Relaxed structures from a DFT study of the Ga vacancy at the perfect screw dislocation in GaAs (F-43m)

They can include metastable forms and reference structures, such as a clean host or a free molecule. Learned potentials proposed many of the starting structures, and made any amorphous part.

The defect in the dipole's cell (As288Ga287, charge +3), relaxed in r2SCAN:
575
Lattice="21.2493 -19.6576 2.0034 20.655 19.6576 -2.0062 0 0 16.0337" pbc="T T T"
Ga 30.107 10.238 -0.963
As 13.839 9.344 -0.758
Ga 13.834 6.888 -0.684
As 27.776 9.469 -0.747
As 25.463 6.191 -0.565
Ga 16.156 10.167 -0.609
Ga 23.123 10.259 -0.572
As 16.158 12.623 -0.572
Ga 25.43 13.557 -0.593
As 18.508 6.122 -0.514
Ga 20.817 6.962 -0.494
As 20.809 9.419 -0.537
As 23.115 12.718 -0.509
Ga 18.466 13.468 -0.479
Ga 18.536 3.668 -0.364
As 18.443 15.924 -0.324
Ga 20.742 16.78 -0.295
Ga 40.715 0.399 0.047
As 20.656 19.23 -0.014
Ga 5.787 0.482 0.114
Ga 29.902 0.606 0.244
As 25.679 -3.663 0.371
Ga 14.12 -2.954 0.387
Ga 27.978 -2.818 0.398
As 5.686 2.923 0.391
Ga 35.99 3.61 0.44
As 33.681 2.729 0.606
Ga 8.002 3.696 0.623
As 11.852 -3.88 0.697
As 8.007 6.163 0.734
As 30.402 -6.967 0.814
Ga 11.812 -6.296 0.78
Ga 31.291 6.955 0.913
As 10.333 9.401 0.974
As 31.292 9.411 0.991
As 9.459 -6.965 1.125
Ga 32.737 -6.25 1.135
As 32.759 -3.767 1.136
Ga 10.328 6.937 1.059
As 28.949 6.242 1.229
Ga 12.662 10.173 1.205
As 12.722 2.785 1.327
Ga 28.944 3.819 1.282
Ga 26.616 10.279 1.297
As 15.013 6.091 1.365
Ga 24.299 6.999 1.449
As 17.323 9.375 1.416
As 24.295 9.456 1.418
As 26.616 12.741 1.366
Ga 14.988 13.429 1.418
Ga 7.041 -2.767 1.528
Ga 15.024 3.632 1.516
As 21.989 6.156 1.519
Ga 17.327 6.918 1.468
Ga 19.635 10.212 1.468
As 19.625 12.669 1.522
Ga 21.934 13.512 1.519
As 4.739 -3.639 1.588
Ga 35.054 -2.954 1.593
As 26.659 2.921 1.568
As 10.709 -0.566 1.662
As 19.711 2.85 1.676
Ga 22.011 3.701 1.664
As 21.899 15.966 1.685
Ga 12.942 0.37 1.918
Ga 26.625 0.467 1.866
As 17.508 -0.451 2.025
As 34.818 -0.508 1.964
As 24.367 -0.389 1.99
Ga 2.279 0.437 2.01
Ga 19.801 0.403 1.975
Ga 37.195 0.363 2.045
As 6.954 -0.331 2.099
As 20.003 -16.808 2.309
Ga 22.308 -15.956 2.318
As 22.208 -3.685 2.288
Ga 17.57 -2.905 2.279
Ga 24.51 -2.83 2.325
As 19.928 -6.985 2.449
As 15.27 -3.751 2.408
As 37.16 2.806 2.405
Ga 4.533 3.732 2.412
As 22.283 -13.5 2.456
Ga 17.627 -12.745 2.503
Ga 24.594 -12.665 2.524
Ga 19.935 -9.445 2.502
Ga 15.28 -6.207 2.547
Ga 22.237 -6.142 2.451
As 15.309 -13.587 2.603
As 17.622 -10.285 2.554
As 24.591 -10.204 2.551
As 26.897 -6.913 2.596
As 29.197 -3.658 2.564
Ga 10.61 -2.912 2.616
Ga 26.904 -9.372 2.678
As 9.172 3.015 2.724
Ga 32.487 3.604 2.714
Ga 12.967 -9.479 2.769
As 12.97 -7.029 2.78
Ga 29.231 -6.153 2.769
As 32.462 6.073 2.845
As 30.282 0.455 2.867
Ga 30.113 10.246 3.046
Ga 31.536 -3.347 3.132
Ga 9.072 0.61 3.069
As 11.519 6.11 3.13
As 33.916 -7.025 3.184
Ga 8.289 -6.098 3.192
As 30.138 2.886 3.212
Ga 11.52 3.641 3.229
Ga 13.835 6.918 3.328
Ga 27.786 6.999 3.282
As 13.829 9.383 3.254
As 27.787 9.457 3.273
As 8.313 -3.627 3.365
As 25.469 6.187 3.446
Ga 16.151 10.185 3.403
Ga 23.119 10.251 3.437
As 16.143 12.643 3.443
Ga 25.426 13.548 3.407
As 18.501 6.111 3.494
Ga 20.811 6.955 3.513
As 20.806 9.412 3.47
As 23.112 12.708 3.497
Ga 18.455 13.479 3.532
As 36.236 -3.773 3.568
Ga 3.543 -2.834 3.649
As 16.214 2.81 3.578
Ga 18.524 3.654 3.645
Ga 25.491 3.734 3.566
Ga 38.534 -2.91 3.699
As 23.191 2.889 3.685
As 18.424 15.935 3.694
Ga 20.725 16.788 3.721
As 28.026 -0.3 3.798
As 38.442 -0.461 3.977
As 3.383 -0.394 3.999
As 20.979 -0.421 3.999
Ga 16.261 0.371 3.967
Ga 23.26 0.441 3.978
Ga 40.739 0.402 4.015
As 20.629 19.238 4.009
As 13.935 -0.481 4.069
Ga 5.651 0.441 4.077
Ga 34.086 0.49 4.152
As 23.479 -16.77 4.299
Ga 18.825 -16.003 4.343
As 18.743 -3.726 4.294
Ga 21.042 -2.873 4.265
Ga 18.762 -6.184 4.447
As 25.738 -3.603 4.38
Ga 14.076 -2.927 4.393
As 5.708 2.911 4.4
As 18.799 -13.545 4.488
As 25.763 -13.469 4.534
Ga 21.114 -12.697 4.468
As 21.111 -10.235 4.508
Ga 23.427 -9.392 4.541
As 16.453 -7.026 4.536
As 23.428 -6.925 4.476
Ga 28.067 -2.756 4.487
Ga 35.983 3.625 4.473
Ga 16.453 -9.485 4.575
Ga 25.746 -6.077 4.566
Ga 14.137 -12.779 4.652
Ga 28.077 -12.649 4.701
As 14.14 -10.324 4.722
As 28.079 -10.193 4.704
As 11.743 -3.663 4.682
As 33.628 2.818 4.686
Ga 7.996 3.837 4.682
As 30.409 -6.954 4.841
Ga 11.759 -6.148 4.779
As 7.987 6.261 4.756
Ga 30.406 -9.419 4.929
Ga 31.286 6.926 4.919
As 10.336 9.424 4.983
As 31.289 9.389 4.99
As 9.45 -6.947 5.14
Ga 32.741 -6.206 5.15
Ga 10.333 6.961 5.064
As 32.742 -3.729 5.237
As 28.982 6.105 5.219
Ga 12.652 10.222 5.219
Ga 26.606 10.284 5.297
As 12.716 2.734 5.364
Ga 28.986 3.626 5.393
As 15.008 6.074 5.367
As 17.321 9.373 5.419
As 24.292 9.448 5.425
As 26.6 12.738 5.374
Ga 14.974 13.46 5.438
Ga 7.059 -2.809 5.501
Ga 15.021 3.608 5.531
As 21.985 6.156 5.524
Ga 17.323 6.913 5.474
Ga 24.296 6.99 5.456
Ga 19.635 10.213 5.473
As 19.628 12.672 5.525
Ga 21.939 13.516 5.523
As 4.745 -3.655 5.587
Ga 35.079 -2.938 5.556
As 26.652 2.918 5.586
Ga 9.036 0.558 5.675
As 19.711 2.85 5.678
Ga 22.012 3.702 5.664
As 21.91 15.974 5.685
Ga 19.784 0.399 5.944
Ga 26.848 0.495 5.886
As 17.503 -0.461 5.967
As 6.829 -0.387 6.028
As 24.514 -0.375 5.968
Ga 37.353 0.368 6.042
As 35.088 -0.522 6.06
Ga 12.845 0.328 6.133
Ga 2.27 0.438 6.056
As 20.003 -16.809 6.314
Ga 22.307 -15.96 6.319
As 22.227 -3.675 6.297
Ga 17.561 -2.911 6.27
Ga 24.533 -2.819 6.336
As 15.262 -3.761 6.386
As 37.178 2.805 6.415
Ga 4.529 3.731 6.393
As 22.289 -13.501 6.462
Ga 17.626 -12.741 6.516
Ga 24.6 -12.658 6.531
Ga 19.938 -9.44 6.513
As 19.935 -6.979 6.46
Ga 15.276 -6.218 6.541
Ga 22.247 -6.135 6.46
As 15.305 -13.575 6.628
As 17.623 -10.281 6.568
As 24.597 -10.199 6.558
As 26.917 -6.906 6.604
As 29.27 -3.605 6.596
Ga 12.96 -9.488 6.742
Ga 26.914 -9.372 6.681
As 12.959 -7.032 6.726
As 9.167 2.873 6.655
Ga 29.234 -6.074 6.776
Ga 10.607 -3.014 6.828
As 31.686 -0.382 6.876
Ga 32.387 3.655 6.892
As 32.459 6.112 6.875
Ga 30.108 10.229 7.047
As 10.691 -0.589 7.084
As 11.504 6.106 7.129
As 33.893 -6.965 7.224
Ga 8.268 -6.107 7.211
Ga 31.566 -2.766 7.175
Ga 11.476 3.641 7.202
Ga 27.787 6.99 7.241
As 13.833 9.363 7.24
Ga 13.831 6.902 7.322
As 27.782 9.444 7.251
As 8.269 -3.649 7.404
As 30.111 2.827 7.401
As 25.471 6.175 7.445
Ga 16.15 10.181 7.405
Ga 23.123 10.258 7.442
As 16.147 12.638 7.441
Ga 25.43 13.556 7.42
As 18.509 6.122 7.501
Ga 20.818 6.961 7.521
As 20.81 9.418 7.478
As 23.114 12.717 7.506
Ga 18.458 13.474 7.536
As 36.19 -3.746 7.598
Ga 3.558 -2.826 7.649
As 16.239 2.814 7.59
Ga 18.536 3.668 7.648
Ga 25.487 3.722 7.606
Ga 38.498 -2.907 7.719
As 23.182 2.887 7.684
As 18.431 15.93 7.69
Ga 20.732 16.783 7.72
Ga 23.262 0.436 7.925
As 38.434 -0.461 8.045
As 3.481 -0.381 8.011
As 20.958 -0.416 7.976
As 27.854 -0.37 8
Ga 33.69 0.314 8.039
Ga 16.425 0.377 7.966
As 20.653 19.233 7.999
As 14.185 -0.505 8.054
Ga 40.719 0.401 8.052
Ga 5.785 0.483 8.13
As 23.472 -16.767 8.31
As 18.73 -3.717 8.296
Ga 21.032 -2.868 8.262
Ga 18.825 -15.993 8.351
As 25.705 -3.652 8.398
Ga 14.119 -2.956 8.401
As 5.686 2.924 8.406
As 18.806 -13.539 8.496
As 25.765 -13.468 8.544
Ga 21.117 -12.699 8.472
As 21.111 -10.241 8.515
Ga 23.423 -9.402 8.549
As 16.443 -7.012 8.544
As 23.416 -6.944 8.485
Ga 18.755 -6.176 8.453
Ga 28.009 -2.796 8.48
Ga 30.106 0.473 8.456
Ga 35.973 3.623 8.481
Ga 16.448 -9.472 8.585
Ga 25.728 -6.107 8.57
Ga 8.001 3.697 8.638
Ga 14.131 -12.746 8.676
Ga 28.072 -12.626 8.743
As 14.126 -10.284 8.732
As 28.078 -10.173 8.728
As 11.851 -3.883 8.711
As 33.678 2.753 8.692
As 8.007 6.165 8.748
As 30.407 -6.929 8.842
Ga 11.81 -6.299 8.794
Ga 30.408 -9.398 8.939
Ga 31.285 6.968 8.942
As 10.334 9.403 8.985
As 31.292 9.422 9.008
As 9.459 -6.972 9.137
Ga 10.327 6.941 9.073
Ga 32.707 -6.11 9.194
As 28.941 6.262 9.244
Ga 12.662 10.178 9.206
As 32.692 -3.628 9.273
As 12.722 2.784 9.341
Ga 28.947 3.843 9.335
Ga 26.62 10.271 9.299
As 15.013 6.091 9.369
As 17.321 9.378 9.426
As 24.297 9.452 9.429
As 26.618 12.735 9.374
Ga 14.98 13.447 9.437
Ga 7.039 -2.768 9.543
Ga 15.024 3.632 9.525
As 21.992 6.153 9.53
Ga 17.327 6.92 9.48
Ga 24.304 6.995 9.457
Ga 19.634 10.213 9.481
As 19.624 12.67 9.534
Ga 21.933 13.512 9.533
As 4.738 -3.639 9.603
Ga 35.019 -2.916 9.614
As 26.662 2.911 9.602
As 10.709 -0.567 9.678
As 19.71 2.85 9.687
Ga 22.011 3.696 9.674
As 21.895 15.967 9.698
Ga 12.943 0.369 9.933
Ga 26.61 0.444 9.913
As 17.509 -0.451 10.032
As 34.91 -0.477 10.007
As 24.347 -0.393 9.993
Ga 2.277 0.436 10.026
Ga 19.803 0.401 9.974
As 6.951 -0.332 10.116
Ga 37.22 0.383 10.062
As 20.001 -16.807 10.323
Ga 22.305 -15.954 10.331
As 22.198 -3.689 10.3
Ga 17.571 -2.904 10.291
Ga 24.496 -2.835 10.334
As 15.27 -3.749 10.421
As 37.174 2.822 10.428
Ga 4.531 3.729 10.427
As 22.284 -13.498 10.471
Ga 17.629 -12.738 10.523
Ga 24.595 -12.662 10.539
Ga 19.936 -9.444 10.517
As 19.926 -6.985 10.464
Ga 22.234 -6.145 10.464
As 15.315 -13.575 10.628
As 17.623 -10.28 10.571
As 24.595 -10.201 10.567
As 26.912 -6.9 10.617
Ga 15.281 -6.204 10.562
As 29.266 -3.614 10.607
Ga 10.611 -2.913 10.632
Ga 26.907 -9.359 10.695
As 9.171 3.012 10.739
Ga 12.968 -9.473 10.786
As 12.97 -7.024 10.795
Ga 29.239 -6.086 10.788
Ga 32.475 3.664 10.793
As 32.476 6.122 10.875
Ga 30.003 0.637 10.989
Ga 9.07 0.607 11.085
As 11.52 6.105 11.143
Ga 30.113 10.256 11.063
As 33.919 -7.027 11.182
Ga 8.289 -6.101 11.204
Ga 11.519 3.638 11.243
Ga 31.563 -2.884 11.345
As 30.123 3.041 11.302
Ga 13.839 6.906 11.336
Ga 27.776 7.025 11.295
As 13.836 9.364 11.253
As 27.782 9.476 11.288
As 8.313 -3.629 11.379
Ga 16.152 10.182 11.416
Ga 23.121 10.25 11.449
Ga 25.428 13.543 11.42
As 18.501 6.11 11.507
As 25.465 6.195 11.461
Ga 20.813 6.953 11.526
As 20.807 9.41 11.484
As 16.149 12.64 11.451
As 23.113 12.707 11.51
Ga 18.458 13.477 11.547
As 36.224 -3.758 11.585
As 16.214 2.812 11.592
Ga 25.478 3.741 11.578
Ga 38.521 -2.907 11.716
Ga 3.541 -2.836 11.664
As 23.18 2.892 11.699
Ga 18.524 3.653 11.658
As 18.427 15.935 11.705
Ga 20.726 16.788 11.737
As 27.89 -0.325 11.908
As 38.457 -0.456 11.995
As 3.378 -0.396 12.017
As 20.957 -0.422 12.008
Ga 16.266 0.372 11.98
Ga 23.228 0.443 11.974
Ga 40.746 0.401 12.036
As 20.627 19.237 12.033
As 13.939 -0.48 12.084
Ga 5.647 0.438 12.095
Ga 33.887 0.372 12.132
As 23.477 -16.772 12.313
As 18.736 -3.724 12.31
Ga 21.033 -2.873 12.276
Ga 18.828 -15.995 12.36
As 25.686 -3.638 12.397
Ga 14.078 -2.925 12.409
Ga 27.979 -2.762 12.436
As 31.64 -0.545 12.378
As 5.705 2.907 12.416
As 18.805 -13.539 12.506
As 25.76 -13.474 12.549
Ga 21.115 -12.697 12.484
As 21.107 -10.239 12.524
As 23.411 -6.941 12.492
Ga 18.762 -6.18 12.463
Ga 35.987 3.641 12.491
Ga 16.46 -9.473 12.592
Ga 23.42 -9.401 12.556
As 16.455 -7.017 12.552
Ga 25.723 -6.1 12.575
Ga 14.147 -12.752 12.675
Ga 28.073 -12.656 12.716
As 14.148 -10.302 12.741
As 28.076 -10.202 12.718
As 11.744 -3.659 12.698
As 33.682 2.793 12.686
Ga 7.993 3.83 12.698
As 30.411 -6.972 12.847
Ga 11.761 -6.144 12.796
As 7.984 6.253 12.772
Ga 30.401 -9.428 12.941
Ga 31.283 6.954 12.937
As 10.338 9.404 12.995
As 31.288 9.411 13.012
Ga 10.33 6.947 13.08
As 9.451 -6.939 13.157
Ga 32.76 -6.297 13.179
As 32.809 -3.878 13.246
Ga 12.671 10.15 13.239
As 28.956 6.188 13.265
Ga 26.604 10.29 13.318
As 12.716 2.733 13.381
Ga 28.939 3.733 13.366
As 15.008 6.072 13.384
As 17.323 9.369 13.433
As 24.29 9.453 13.442
As 26.6 12.742 13.393
Ga 7.059 -2.811 13.517
Ga 15.022 3.606 13.548
As 21.983 6.158 13.542
Ga 17.324 6.909 13.49
Ga 24.292 6.997 13.471
Ga 19.637 10.21 13.489
As 19.631 12.669 13.54
Ga 14.989 13.435 13.457
Ga 21.943 13.514 13.539
As 4.746 -3.659 13.6
Ga 35.074 -2.958 13.603
As 26.632 2.937 13.601
Ga 9.036 0.556 13.692
As 19.706 2.851 13.696
Ga 22.006 3.704 13.681
As 21.913 15.972 13.7
Ga 26.703 0.498 13.855
As 17.5 -0.459 13.987
As 35.128 -0.514 14.002
As 6.828 -0.39 14.044
As 24.418 -0.377 13.997
Ga 19.781 0.401 13.963
Ga 12.848 0.328 14.15
Ga 2.269 0.436 14.077
Ga 37.37 0.375 14.058
As 20.009 -16.809 14.328
Ga 22.31 -15.961 14.336
As 22.203 -3.681 14.316
Ga 17.561 -2.908 14.289
Ga 24.5 -2.823 14.342
As 15.262 -3.758 14.405
As 37.199 2.81 14.421
Ga 4.528 3.726 14.411
As 22.287 -13.505 14.478
Ga 17.633 -12.731 14.532
Ga 24.597 -12.667 14.548
Ga 19.938 -9.438 14.529
As 19.928 -6.98 14.478
Ga 22.237 -6.14 14.475
As 15.32 -13.562 14.643
As 17.626 -10.274 14.585
As 24.588 -10.21 14.574
As 26.896 -6.935 14.614
Ga 15.278 -6.213 14.559
As 29.209 -3.671 14.562
Ga 26.905 -9.394 14.695
As 12.96 -7.022 14.744
As 9.166 2.87 14.672
Ga 12.963 -9.476 14.76
Ga 29.214 -6.131 14.776
Ga 10.609 -3.014 14.846
Ga 32.448 3.65 14.802
As 32.461 6.11 14.879
As 31.632 -0.6 14.97
Ga 31.536 -3.034 15.108
As 10.693 -0.588 15.101
As 11.504 6.1 15.148
As 33.935 -7.062 15.222
Ga 8.268 -6.105 15.229
Ga 11.475 3.637 15.221
As 30.121 2.898 15.343
Ga 27.772 7.023 15.278
As 8.27 -3.647 15.421
As 36.22 -3.765 15.615
As 16.238 2.816 15.612
Ga 25.47 3.74 15.608
Ga 38.518 -2.915 15.738
Ga 3.562 -2.829 15.665
As 23.173 2.892 15.707
As 27.745 -0.399 15.946
Ga 33.782 0.322 15.91
As 3.483 -0.384 16.029
As 20.94 -0.416 16.01
Ga 16.427 0.38 15.989
Ga 23.233 0.441 15.964
As 14.186 -0.503 16.074
As 38.427 -0.468 16.065
As 23.471 -16.77 16.328
As 18.726 -3.717 16.318
Ga 21.027 -2.868 16.287
Ga 18.84 -15.989 16.366
As 18.81 -13.537 16.512
Ga 21.119 -12.698 16.49
As 21.109 -10.242 16.532
As 23.408 -6.949 16.502
Ga 18.754 -6.176 16.472
As 25.761 -13.474 16.562
Ga 16.449 -9.471 16.602
Ga 23.42 -9.406 16.565
As 16.443 -7.012 16.563
Ga 25.72 -6.119 16.577
Ga 14.133 -12.744 16.681
As 14.127 -10.282 16.748
As 28.072 -10.189 16.744
Ga 28.069 -12.639 16.76
Ga 30.406 -9.432 16.953
